{"formula": "KNaLi2Be4Sb2P2", "sg": "Cm", "xc": "PET-OMAD-S (machine-learned potential)", "remark": "doubtful: the cell and its end members may not have kept one structure", "E_mix (ref. KNaLi₂Be₄P₄ and KNaLi₂Be₄Sb₄, both C2/m) [meV atom⁻¹]": 22.38}
{"formula": "ordered K₀.₂₅Na₀.₂₅Li₀.₅BeSb₀.₂₅P₀.₇₅", "sg": "Cm, No. 8", "xc": "r2SCAN", "remark": "doubtful: the cell and its end members may not have kept one structure", "E_mix (ref. KNaLi₂Be₄P₄ and KNaLi₂Be₄Sb₄, both C2/m) [meV atom⁻¹]": 43.53}